First-principles data

A Nb-on-Fe substitution (8-fold site) in xifengite (Fe5Si3) (site fraction 1/20) was studied in PET-OMat-S (machine-learned potential), where its substitution energy E_sub equals 1.86 eV.
Within r²SCAN, CaO3 in Aea2 is found to have a theoretical electronic band gap of 2.90 eV.
Within GGA-PBEsol, Cu2Pd4AuSn in Amm2 is found to have an average volume per atom of 14.7 Å³ per atom.
Within DSH, a neutral Te vacancy (site 5 of 6) in SnGe6STe6 in Cm (42-atom cell) (remark: doubtful) is found to have a net magnetic moment of the simulation cell (spin only) of 0.500 μ_B and a maximum site-projected spin moment of 0.028 μ_B.
A W-on-Ti substitution in Ti2FeCoSb2 in P-4m2 (site fraction 1/8) was studied in PET-OMat-S (machine-learned potential), where its substitution energy E_sub equals 1.13 eV.
Within GGA-PBEsol, a Ni-on-Ir substitution in CsBaIrH6 in F-43m (site fraction 1/8) is found to have a theoretical largest gap near E_F of 2.211 eV and a theoretical HOMO-LUMO energy gap ΔE_HL of 0.000 eV.
Within MS-PBEl, a neutral Sc vacancy in Sc3Ir2In3 in P-62m (24-atom cell, from the pure elements) (remark: doubtful: it includes the strain energy of another functional's geometry) is found to have a defect formation energy of 4.00 eV.
Within r²SCAN, Nb4RhPt3 in P4/mmm is found to have an average volume per atom of 16.0 Å³ per atom.
Within HSE, HgZn6S5Se2 in R3m is found to have a theoretical largest gap near E_F of 1.209 eV and a theoretical HOMO-LUMO energy gap ΔE_HL of 1.209 eV.
The (010) surface of TaNbCo2 in P21/m (5.9 Å film) was studied in OFR2, where its near-Fermi-level density of states (DOS, window half-width ≈ 0.2 eV) equals 1.102 states/eV per atom.
Within LDA, KAcCl4 in P4/mmm is found to have a theoretical largest gap near E_F of 4.265 eV and a theoretical HOMO-LUMO energy gap ΔE_HL of 4.265 eV.
Hf3S4SeTe in Cm was studied in r²SCAN+D3(BJ)-ATM, where its heat of formation equals -1.67 eV/atom.